First-principles data

Q: What does r2SCAN molecular dynamics give for the recoil ejection of Hf from the surface of rearranged form of bare monoclinic HfO2(001) (kick 50° from the outward normal at a random open azimuth to the Hf atom, which has 5 Hf-O bonds to the surface and lies 0.92 Å below the highest atom, 1.06 nm² cell at 0 K, one trajectory after a recoil of 41.04 eV, the departing fragment being the kicked atoms with any ligands that hung on them, less any that have broken away) (remark: may be off, as the trajectory didn't conserve energy well)?
A: The perpendicular kinetic energy of the ejecting fragment, t = 113.46 fs is 3.81 eV, the perpendicular kinetic energy of the ejecting fragment, t = 140.83 fs is 1.87 eV, the perpendicular kinetic energy of the ejecting fragment, t = 188.01 fs is 0.99 eV and the perpendicular kinetic energy of the ejecting fragment, t = 240.77 fs is 0.81 eV.